First-principles data

Within PBE+D3(BJ), spinel Ga$_{2}$MgO$_{4}$ in Fd$\bar{3}$m (remark: doubtful: it includes the strain energy of another functional's geometry) is found to have an energy relative to the Imma phase of -21.08 meV atom⁻¹. Within PBE, Cd2SnO4 in Fd-3m is found to have an energy relative to the Imma phase of 96.88 meV atom⁻¹. AlLaO$_{3}$ in I4/mcm was studied in PBEsol, where its energy relative to the Imma phase equals 0.24 meV atom⁻¹. Within r2SCAN+SOC, Ca$_{3}$GeS in Pnma (remark: doubtful: it includes the strain energy of another functional's geometry) is found to have an energy relative to the Imma phase of -64.90 meV atom⁻¹. Within LDA, S$_{2}$V in P$\bar{3}$m1 (remark: doubtful: it includes the strain energy of another functional's geometry) is found to have an energy relative to the Imma phase of -424.4 meV atom⁻¹. MgO$_{4}$Sn$_{2}$ in C2/m was studied in PBEsol (remark: doubtful: it includes the strain energy of another functional's geometry), where its energy relative to the Imma phase equals 50.48 meV atom⁻¹. Within AM05, cubic perovskite BaO$_{3}$Pb (remark: doubtful: it includes the strain energy of another functional's geometry) is found to have an energy relative to the Imma phase of 27.28 meV atom⁻¹. Within SevenNet-l3i5 (machine-learned potential), MgO$_{4}$V$_{2}$ in Cmcm is found to have an energy relative to the Imma phase of 46.91 meV atom⁻¹. AlO$_{3}$Y in R$\bar{3}$c was studied in SevenNet-0 (machine-learned potential), where its energy relative to the Imma phase equals 3.57 meV atom⁻¹. Within PBE+U, orthorhombic CdO$_{3}$Ti in Pnma (remark: doubtful: it includes the strain energy of another functional's geometry) is found to have an energy relative to the Imma phase of -8.57 meV atom⁻¹. Within PBE, cubic perovskite O$_{3}$SnSr is found to have an energy relative to the Imma phase of 42.23 meV atom⁻¹. Within PBEsol, stishovite (O$_{2}$Si) is found to have an energy relative to the Imma phase of 54.10 meV atom⁻¹.